## monoclinic Sr2GeAs2 (#14)
PET-OMAD-S (machine-learned potential) results
Voigt–Reuss–Hill shear modulus: 25.22 GPa
Young's modulus (Voigt–Reuss–Hill average): 62.62 GPa
largest normal-mode wavenumber at the simulation cell's Brillouin-zone center: 267.8 cm^-1
Poisson's ratio (Voigt–Reuss–Hill average): 0.241
polycrystalline longitudinal sound velocity: 3.878 km s⁻¹
polycrystalline transverse sound velocity: 2.264 km s⁻¹

## rhombohedral Bi2AsTe (#166)
PET-OMat-S (machine-learned potential) results
Voigt–Reuss–Hill shear modulus: 12.42 GPa
Young's modulus (Voigt–Reuss–Hill average): 34.62 GPa
second-order elastic constant C11: 79.30 GPa
second-order elastic constant C12: 56.88 GPa
second-order elastic constant C13: 46.03 GPa
second-order elastic constant C33: 54.15 GPa

## monoclinic Ba3Ag2Au2In2 (#8)
PET-MAD-S 1.6 (machine-learned potential) results
Voigt–Reuss–Hill shear modulus: 15.75 GPa
Young's modulus (Voigt–Reuss–Hill average): 41.71 GPa
largest normal-mode wavenumber at the simulation cell's Brillouin-zone center: 140.6 cm^-1
enthalpy of mixing ΔH_mix from the C2/m end members Ba3Au4In2 and Ba3Ag4In2: -1.514 meV/atom
Poisson's ratio (Voigt–Reuss–Hill average): 0.324
polycrystalline longitudinal sound velocity: 2.791 km s⁻¹

## Cd6Te5Se (I222)
MACE-MPA-0 (machine-learned potential) results
Voigt–Reuss–Hill shear modulus: 16.54 GPa
Young's modulus (Voigt–Reuss–Hill average): 43.89 GPa
largest normal-mode wavenumber at the simulation cell's Brillouin-zone center: 154.9 cm^-1
enthalpy of mixing ΔH_mix from the P3121 end members CdTe and CdSe: 8.835 meV/atom
Poisson's ratio (Voigt–Reuss–Hill average): 0.327
polycrystalline longitudinal sound velocity: 3.231 km s⁻¹

## Mo2Ni (I4/mcm)
EAM (force field) results
Voigt–Reuss–Hill shear modulus: 128.1 GPa
Young's modulus (Voigt–Reuss–Hill average): 327.9 GPa
second-order elastic constant C11: 418.5 GPa
second-order elastic constant C12: 186.6 GPa
second-order elastic constant C13: 163.7 GPa
second-order elastic constant C33: 375.3 GPa

## tetragonal SrPt2GaAl (#119)
MACE-MPA-0 (machine-learned potential) results
Voigt–Reuss–Hill shear modulus: 26.28 GPa
Young's modulus (Voigt–Reuss–Hill average): 71.15 GPa
second-order elastic constant C11: 109.5 GPa
second-order elastic constant C12: 53.67 GPa
second-order elastic constant C13: 73.44 GPa
second-order elastic constant C33: 116.8 GPa

## TaNb2W8 (C2/m)
PET-MAD-S 1.6 (machine-learned potential) results
Voigt–Reuss–Hill shear modulus: 99.68 GPa
Young's modulus (Voigt–Reuss–Hill average): 256.7 GPa
Poisson's ratio (Voigt–Reuss–Hill average): 0.288
polycrystalline longitudinal sound velocity: 4.458 km s⁻¹
polycrystalline transverse sound velocity: 2.433 km s⁻¹
θD from the mean sound velocity: 317.5 K

## cubic BaSrTiSnO6 (#216)
WC results
Voigt–Reuss–Hill shear modulus: 105.5 GPa
Young's modulus (Voigt–Reuss–Hill average): 261.8 GPa
largest normal-mode wavenumber at the simulation cell's Brillouin-zone center: 785.0 cm^-1
Poisson's ratio (Voigt–Reuss–Hill average): 0.241
polycrystalline longitudinal sound velocity: 7.074 km s⁻¹
polycrystalline transverse sound velocity: 4.133 km s⁻¹

## monoclinic HfZn3AlGa2 (#12)
SevenNet-0 (machine-learned potential) results
Voigt–Reuss–Hill shear modulus: 29.81 GPa
Young's modulus (Voigt–Reuss–Hill average): 79.26 GPa
largest normal-mode wavenumber at the simulation cell's Brillouin-zone center: 274.6 cm^-1
enthalpy of mixing ΔH_mix from the R-3m end members HfZn3Ga3 and HfZn3Al3: -4.256 meV/atom
Poisson's ratio (Voigt–Reuss–Hill average): 0.330
polycrystalline longitudinal sound velocity: 4.093 km s⁻¹

## orthorhombic Pt5Pd4 (#71)
MACE-MPA-0 (machine-learned potential) results
Voigt–Reuss–Hill shear modulus: 58.07 GPa
Young's modulus (Voigt–Reuss–Hill average): 159.4 GPa
Poisson's ratio (Voigt–Reuss–Hill average): 0.373
polycrystalline longitudinal sound velocity: 4.147 km s⁻¹
polycrystalline transverse sound velocity: 1.867 km s⁻¹
θD from the mean sound velocity: 251.4 K

## Ba6PtAs2 (C2/m)
PET-MAD-S 1.6 (machine-learned potential) results
Voigt–Reuss–Hill shear modulus: 9.59 GPa
Young's modulus (Voigt–Reuss–Hill average): 24.35 GPa
Poisson's ratio (Voigt–Reuss–Hill average): 0.270
polycrystalline longitudinal sound velocity: 2.608 km s⁻¹
polycrystalline transverse sound velocity: 1.465 km s⁻¹
θD from the mean sound velocity: 133.3 K

## orthorhombic CaPdGe2 (#63)
PET-MAD-S 1.6 (machine-learned potential) results
Voigt–Reuss–Hill shear modulus: 36.54 GPa
Young's modulus (Voigt–Reuss–Hill average): 94.35 GPa
largest normal-mode wavenumber at the simulation cell's Brillouin-zone center: 223.7 cm^-1
Poisson's ratio (Voigt–Reuss–Hill average): 0.291
polycrystalline longitudinal sound velocity: 4.389 km s⁻¹
polycrystalline transverse sound velocity: 2.383 km s⁻¹

## orthorhombic Sc3RuGa2AlZn2 (#38)
PET-MAD-S 1.6 (machine-learned potential) results
Voigt–Reuss–Hill shear modulus: 46.96 GPa
Young's modulus (Voigt–Reuss–Hill average): 118.7 GPa
largest normal-mode wavenumber at the simulation cell's Brillouin-zone center: 324.1 cm^-1
enthalpy of mixing ΔH_mix from the P-62m end members Sc3RuGa2Al3 and Sc3RuGa2Zn3: -6.616 meV/atom
Poisson's ratio (Voigt–Reuss–Hill average): 0.264
polycrystalline longitudinal sound velocity: 5.066 km s⁻¹

## monoclinic Pt3SnSeS7 (#8)
PET-OMat-S+D3(BJ) (machine-learned potential) results
remark: doubtful: it relaxed to a cell whose proportions differ from the given one's by over 8%
Voigt–Reuss–Hill shear modulus: 36.41 GPa
Young's modulus (Voigt–Reuss–Hill average): 89.95 GPa
Poisson's ratio (Voigt–Reuss–Hill average): 0.235

## tetragonal BeCdSnPbAs4 (#82)
MACE-MPA-0 (machine-learned potential) results
Voigt–Reuss–Hill shear modulus: 19.75 GPa
Young's modulus (Voigt–Reuss–Hill average): 52.91 GPa
largest normal-mode wavenumber at the simulation cell's Brillouin-zone center: 477.4 cm^-1
enthalpy of mixing ΔH_mix from the I-42m end members BeCdSn2As4 and BeCdPb2As4: -1.922 meV/atom
Poisson's ratio (Voigt–Reuss–Hill average): 0.339
polycrystalline longitudinal sound velocity: 3.719 km s⁻¹

## rhombohedral Ga4BAs3Sb2 (#160)
MACE-MPA-0 (machine-learned potential) results
Voigt–Reuss–Hill shear modulus: 30.98 GPa
Young's modulus (Voigt–Reuss–Hill average): 79.79 GPa
second-order elastic constant C11: 108.7 GPa
second-order elastic constant C12: 40.98 GPa
second-order elastic constant C13: 35.49 GPa
second-order elastic constant C33: 122.7 GPa

## InGa2Al3Sb4P2 (P1)
PET-OMAD-S+D3(BJ) (machine-learned potential) results
Voigt–Reuss–Hill shear modulus: 28.48 GPa
Young's modulus (Voigt–Reuss–Hill average): 73.85 GPa
largest normal-mode wavenumber at the simulation cell's Brillouin-zone center: 411.7 cm^-1
enthalpy of mixing ΔH_mix from the R3 end members InGa2Al3Sb6 and InGa2Al3P6: 29.01 meV/atom
Poisson's ratio (Voigt–Reuss–Hill average): 0.296
Vickers hardness HV from an empirical formula: 4.301 GPa

## monoclinic MgGa5 (#12)
MACE-MPA-0 (machine-learned potential) results
Voigt–Reuss–Hill shear modulus: 6.33 GPa
Young's modulus (Voigt–Reuss–Hill average): 18.15 GPa
Poisson's ratio (Voigt–Reuss–Hill average): 0.435
polycrystalline longitudinal sound velocity: 3.157 km s⁻¹
polycrystalline transverse sound velocity: 1.074 km s⁻¹
θD from the mean sound velocity: 136.7 K

## SbH4Br (P4/nmm)
HSE06+D3 results
remark: doubtful: the differences between the cells may be largely numerical noise or rounding
Voigt–Reuss–Hill shear modulus: 8.49 GPa
Young's modulus (Voigt–Reuss–Hill average): 21.75 GPa
second-order elastic constant C11: 25.80 GPa
second-order elastic constant C12: 9.38 GPa
second-order elastic constant C13: 12.72 GPa
second-order elastic constant C33: 28.31 GPa

## BaMgGe (P4/nmm)
PET-OMAD-S (machine-learned potential) results
Voigt–Reuss–Hill shear modulus: 22.44 GPa
Young's modulus (Voigt–Reuss–Hill average): 54.61 GPa
second-order elastic constant C11: 72.91 GPa
second-order elastic constant C12: 7.11 GPa
second-order elastic constant C13: 19.24 GPa
second-order elastic constant C33: 52.51 GPa

## rhombohedral Y5Sc3As2P6 (#166)
PET-OMAD-S (machine-learned potential) results
Voigt–Reuss–Hill shear modulus: 55.91 GPa
Young's modulus (Voigt–Reuss–Hill average): 138.6 GPa
second-order elastic constant C11: 158.7 GPa
second-order elastic constant C12: 45.62 GPa
second-order elastic constant C13: 61.93 GPa
second-order elastic constant C33: 143.1 GPa

## tetragonal MnPd4Al5 (#123)
SevenNet-0 (machine-learned potential) results
Voigt–Reuss–Hill shear modulus: 30.97 GPa
Young's modulus (Voigt–Reuss–Hill average): 86.31 GPa
second-order elastic constant C11: 151.5 GPa
second-order elastic constant C12: 124.9 GPa
second-order elastic constant C13: 127.9 GPa
second-order elastic constant C33: 153.7 GPa

## monoclinic Ti12Fe3Co (#12)
MACE-MPA-0 (machine-learned potential) results
Voigt–Reuss–Hill shear modulus: 55.07 GPa
Young's modulus (Voigt–Reuss–Hill average): 146.8 GPa
largest normal-mode wavenumber at the simulation cell's Brillouin-zone center: 227.6 cm^-1
enthalpy of mixing ΔH_mix from the Immm end members Ti3Fe and Ti3Co: 2.099 meV/atom
Poisson's ratio (Voigt–Reuss–Hill average): 0.333
polycrystalline longitudinal sound velocity: 6.249 km s⁻¹

## monoclinic YAgS2 (#5)
PET-OMAD-S+D3(BJ) (machine-learned potential) results
Voigt–Reuss–Hill shear modulus: 35.07 GPa
Young's modulus (Voigt–Reuss–Hill average): 91.85 GPa
Poisson's ratio (Voigt–Reuss–Hill average): 0.310
polycrystalline longitudinal sound velocity: 4.890 km s⁻¹
polycrystalline transverse sound velocity: 2.568 km s⁻¹
θD from the mean sound velocity: 313.1 K

## Y3Au4Ga2 (C2/m)
MACE-MPA-0 (machine-learned potential) results
Voigt–Reuss–Hill shear modulus: 31.13 GPa
Young's modulus (Voigt–Reuss–Hill average): 83.18 GPa
Poisson's ratio (Voigt–Reuss–Hill average): 0.336
polycrystalline longitudinal sound velocity: 3.514 km s⁻¹
polycrystalline transverse sound velocity: 1.746 km s⁻¹
θD from the mean sound velocity: 209.5 K

## hexagonal Ca2RhIn3 (#194)
PET-OMat-S (machine-learned potential) results
Voigt–Reuss–Hill shear modulus: 28.72 GPa
Young's modulus (Voigt–Reuss–Hill average): 73.29 GPa
second-order elastic constant C11: 82.49 GPa
second-order elastic constant C12: 39.28 GPa
second-order elastic constant C13: 36.36 GPa
second-order elastic constant C33: 103.7 GPa

## tetragonal Ca3PClBr2 (#123)
PET-OMAD-S (machine-learned potential) results
Voigt–Reuss–Hill shear modulus: 26.78 GPa
Young's modulus (Voigt–Reuss–Hill average): 65.08 GPa
second-order elastic constant C11: 96.54 GPa
second-order elastic constant C12: 11.36 GPa
second-order elastic constant C13: 9.48 GPa
second-order elastic constant C33: 89.41 GPa

## triclinic Fe3Co4PdB8 (#1)
PET-OMat-S (machine-learned potential) results
Voigt–Reuss–Hill shear modulus: 123.9 GPa
Young's modulus (Voigt–Reuss–Hill average): 322.5 GPa
largest normal-mode wavenumber at the simulation cell's Brillouin-zone center: 734.5 cm^-1
enthalpy of mixing ΔH_mix from the P21/c end members CoPdB2 and FeCoB2: 12.86 meV/atom
Poisson's ratio (Voigt–Reuss–Hill average): 0.301
polycrystalline longitudinal sound velocity: 7.578 km s⁻¹

## orthorhombic Mg4La2PdPt (#38)
SevenNet-l3i5 (machine-learned potential) results
Voigt–Reuss–Hill shear modulus: 13.22 GPa
Young's modulus (Voigt–Reuss–Hill average): 36.75 GPa
largest normal-mode wavenumber at the simulation cell's Brillouin-zone center: 218.2 cm^-1
enthalpy of mixing ΔH_mix from the Cmcm end members Mg2LaPd and Mg2LaPt: 1.655 meV/atom
Poisson's ratio (Voigt–Reuss–Hill average): 0.389
polycrystalline longitudinal sound velocity: 3.521 km s⁻¹

## monoclinic Ti2V2SiC2 (#12)
MACE-MPA-0 (machine-learned potential) results
remark: doubtful: it relaxed to a cell whose proportions differ from the given one's by over 8%
Voigt–Reuss–Hill shear modulus: 69.30 GPa
Young's modulus (Voigt–Reuss–Hill average): 173.6 GPa
largest normal-mode wavenumber at the simulation cell's Brillouin-zone center: 592.8 cm^-1
enthalpy of mixing ΔH_mix from the C2/m end members Ti2V2C3 and Ti2V2Si3: 171.8 meV/atom
Poisson's ratio (Voigt–Reuss–Hill average): 0.253
polycrystalline longitudinal sound velocity: 6.822 km s⁻¹

## tetragonal SrAcO2I (#107)
PBEsol results
Voigt–Reuss–Hill shear modulus: 17.18 GPa
Young's modulus (Voigt–Reuss–Hill average): 44.38 GPa
second-order elastic constant C11: 92.09 GPa
second-order elastic constant C12: 27.50 GPa

## tetragonal Sc4Rh8TlInAl2 (#139)
PET-OMAD-S (machine-learned potential) results
Voigt–Reuss–Hill shear modulus: 74.72 GPa
Young's modulus (Voigt–Reuss–Hill average): 194.2 GPa
largest normal-mode wavenumber at the simulation cell's Brillouin-zone center: 322.4 cm^-1
enthalpy of mixing ΔH_mix from the P4/mmm end members Sc2Rh4InAl and Sc2Rh4TlAl: 0.051 meV/atom
Poisson's ratio (Voigt–Reuss–Hill average): 0.299
polycrystalline longitudinal sound velocity: 5.304 km s⁻¹